Simulation summary

orthorhombic Eu$_{3}$Pd$_{4}$As$_{4}$ in Pmmm was studied in r²SCAN, where its maximum sphere-projected spin moment equals 6.76 μB.

Within r2SCAN+U, tetragonal Rb$_{2}$FeSbF$_{6}$ in I4/mmm is found to have a maximum sphere-projected spin moment of 3.38 μB.